First-principles data

Crystal, Space group, Theory, Remark, Ga4Te2SeS–Al4Te2SeS mixing energy (P3m1 endmembers as reference) [meV/atom]
ordered Al0.75Ga0.25Te0.5Se0.25S0.25, P3m1, HSEsol, doubtful: it includes the strain energy of another functional's geometry, -23.04